Computed values

compound; space group; method; remark; ΔE_mix vs. Pm-3n V3Pd and Pm-3n Cr3Pd [meV/atom]; Poisson's ratio (Voigt–Reuss–Hill average); aggregate compressional wave velocity VP [km s⁻¹]; polycrystalline transverse sound velocity [km s⁻¹]; θD from elastic constants [K]
V3Cr3Pd2; R32; r2SCAN; doubtful; -187.0; 0.237; 5.632; 3.305; 453.2